wurtzite GaN [P6_3mc], As-for-N substitution adjacent to an As-for-N substitution (As(N)–As(N)), charge +1, spin 1/2, about Cs symmetry, nucleus: Ga with 4 N at 1.95 to 1.96 Å, 3.31 Å from the atom with the most spin, mean of 2 alike
functional: DD-PBE0 on HSE06 geometries
⁶⁹Ga quadrupolar coupling constant C_Q: 5.24 MHz
∫(ρ↑ − ρ↓) dV over the atom's Voronoi cell: 0.001 electrons

β-Ga2O3 [C2/m], In on Ga's site next to Mg on Ga's site, charge +1, spin 1, on the Ga site with 6 O at a mean 2.00 Å and the Ga site with 6 O at a mean 2.00 Å, about C1 symmetry, nucleus: Ga with 6 O at 1.93 to 2.10 Å, 4.93 Å from the atom with the most spin
functional: DD-PBE0 on HSE06 geometries
⁶⁹Ga quadrupolar coupling constant C_Q: 20.2 MHz
∫(ρ↑ − ρ↓) dV over the atom's Voronoi cell: -0.006 electrons